When the (0 1 0) surface of monoclinic MoNiB2 [P21/m, monoclinic] (6.0 Å thick film) is calculated with r2SCAN, the work function Φ is 4.99 eV.
We ran vdW-DF2 on tetragonal AgGa6Sn [P4/mmm, tetragonal] and found that its density of states N(E) averaged over approximately E_F ± 0.4 eV is 0.398 states/eV per atom.